Computed values

1. 4H-SiC, pair made of a vacancy on the C sublattice and Si-site vanadium, on h-site C and h-site Si, spin moment 0 μB for charge -1 and 1 μB for charge -2, metastable state at charge -2: hybrid DFT (HSE06) mass-weighted displacement ΔQ between the charge states (-1/-2) 0.76 amu^½ Å, largest displacement of an atom between the charge states (-1/-2) 0.07 Å
2. layer of (100)-oriented o-Hf₀.₅Zr₀.₅O₂ with an amorphous SiO₂ underlayer, Zr atom (bonded to 2 F at 2.04 to 2.15 Å and 5 O at 2.04 to 2.16 Å; bonded to the added F; 1.6 Å into the orthorhombic Hf0.5Zr0.5O2 from the interface) at an O vacancy with added 2 F (charge 0; 0.7 Å into the orthorhombic Hf0.5Zr0.5O2 from the interface) in a stack: HSE06 ΔSCF (remark: atoms' shifts narrowly missed their lab check; one small model of the interface; the alloy is an ordered stand-in) core-level Zr 3d binding-energy shift (relative to the mean line inside the orthorhombic Hf0.5Zr0.5O2 without the defect) 0.28 eV
3. amorphous In-Ga-Zn oxide (In:Ga:Zn = 1:4:1), O atom (bonded to 1 In, 1 Ga and 2 Zn; 3.49 Å from the defect) at an O vacancy (charge 0; the missing O was bonded to 2 Ga; nearest metals Ga at 1.7 Å, Ga at 1.7 Å, Zn at 2.7 Å, Ga at 2.9 Å and Zn at 3.1 Å): HSE06 on r2SCAN geometries (remark: such values missed their lab check; a learned potential made the glass) quadrupole coupling C_Q of ¹⁷O -2.16 MHz
4. gaseous PtH3(MeCp): ωB97X-D3(BJ) dipole moment 2.40 D
5. ZrHfO₄ (space group Pc), V_O–Sc_Hf pair, atomically ordered alloy, global-minimum geometry for each charge state q: DFT (r2SCAN) (remark: the supercell may bias an open shell's anisotropy; not checked against measurements) slope of the formation energy with tensile biaxial strain in the (001) plane (charge 0) 35 meV/%, slope of the formation energy with tensile strain under uniaxial stress along [100] (charge 0) 22 meV/%
6. added V atom in a-Ru₃₇Ta₃₇N₂₆, initially placed in the largest voids and relaxed, averaged over sites: RPBE on r2SCAN geometries (remark: the same calculation in r2SCAN missed its lab check; a learned potential made the glass; single hops understate the barrier to diffusion) barrier of the easiest single hop 1.50 eV, solution energy at the easiest hop's saddle (against bulk V) 1.40 eV
7. boron-doped amorphous silica (4 B per 15 Si, Si₃₀B₈O₇₂ supercell), one He atom, at one cell's bottleneck, in a ring of 8 Si, 2 B and 10 O atoms, centred 1.99 Å from the nearest atom of the undisturbed glass, closest contact He to O 2.23 Å: r2SCAN on r2SCAN+rVV10 geometries (remark: not checked against measurements; the glass is a bond-switching model) barrier to permeation (highest point of the easiest path through the glass, relative to the free gas) 0.40 eV, barrier to diffusion (highest point of the easiest path through the glass, relative to the lowest site) 0.41 eV
8. Ru(0001)/a-SiO₂/Ru(0001) MIM structure with 1.1 added oxygen atoms per nm², O atom (bonded to 1 Si at 1.57 Å and 1 La at 2.19 Å with an angle of 148°; bonded to the added La; 3.7 Å into the amorphous SiO2 from the electrode's outer plane) at La on Si's site (2.8 Å into the amorphous SiO2 from the electrode's outer plane) in a stack: DFT (r2SCAN) (remark: one small model of the interface) Bader charge of O (ground state) -1.54 e, gain of electrons on the atom with a core hole (in the bands within about 1 eV of the Fermi level) 0.00
9. wurtzite GaN (space group P63mc), Mn on Ga's site next to a vacancy of Ga, charge 0, spin 5/2, about Cs symmetry, nucleus: Ga with 4 N at 1.95 Å, 3.19 Å from the atom with the most spin, mean of 2 alike: DD-PBE0 on HSE06 geometries (remark: may be spin-contaminated; the isotropic part lacks core polarization) isotropic ⁶⁹Ga hyperfine coupling a 8.63 MHz, axial ⁶⁹Ga hyperfine coupling b (A∥ = a + 2b) 0.62 MHz
10. an extra Y atom in amorphous In2O3, charge +3, mean over cells: DFT (r2SCAN) (remark: a learned potential made the glass) Bader charge of Y (at the start of migration) 2.25 e, net spin moment (at the start of migration) 0.0 μB, distance from Y to its nearest atom (at the start of migration) 2.23 Å, strain energy of the glass (at the start of migration) 6.05 eV
11. bare α-quartz SiO₂(0001) with surface bonds closed into ≡Si–O–Si≡ bridges, one impact of a neutral 25 eV H atom, incident along the normal, aimed at a point 0.1 Å from the highest Si atom, on a line that passes 1.57 Å from O at the top and 1.51 Å from O 0.1 Å below the top, slab at 0 K, at the moment of the greatest force on the projectile: RPBE on r2SCAN geometries (remark: not checked against measurements; the pseudopotentials make the closest collision's repulsion too low; one trajectory, not a mean) potential energy (relative to the slab at rest and the projectile far away) 23.86 eV
12. surface reaction H₂O(ads) + I(ads) → HI(ads) + OH(ads) on Co/Si-terminated CoSi₂(110): r2SCAN+rVV10//rev-vdW-DF2 (remark: not checked against measurements) reaction energy (each species adsorbed separately) 0.64 eV
13. elementary step SiHN(CH₃)₂* → SiN(CH₃)₂* + H* at the Si/Ti-terminated (0001) surface of Ti₅Si₃: RPBE//rev-vdW-DF2 (remark: not checked against measurements; the program warned about an electronic state) reaction energy (each species adsorbed separately) -0.56 eV
14. AlN, layered hexagonal, buckling suppressed by constraint, cation-site dopants Ca (8.33%) and Ti (8.33%), Al₄₀Ca₄Ti₄N₄₈ SQS supercell, one configuration, coherent with wurtzite (0001) at -3% biaxial strain: r2SCAN+rVV10 effective coordination number of N 3.1, mean bond length of N 1.789 Å
15. cassiterite (SnO₂), Zn_Sn–Nb_Sn pair, charge +1, spin 1, about C1 symmetry, nucleus: Nb with 6 O at 1.83 to 2.10 Å, part of the defect, 4.89 Å from the atom with the most spin: hybrid DFT (HSE06) (remark: transition-metal guests' couplings missed their lab check) principal ⁹³Nb hyperfine value (smallest in size) -0.09 MHz, principal ⁹³Nb hyperfine value (middle in size) 0.18 MHz, principal ⁹³Nb hyperfine value (largest in size) -0.25 MHz, core-polarization part of the isotropic ⁹³Nb hyperfine coupling 0.05 MHz
16. ScAl₃ (space group Pm3̄m), Y_Sc, rich limits from the elemental reference phases or the onset of spontaneous vacancy formation, neglecting secondary compound phases: RPBE on r2SCAN geometries (remark: not checked against measurements) solution energy (Al-rich, Y from bulk Y) -1.51 eV, solution energy (Sc-rich, Y from bulk Y) 0.24 eV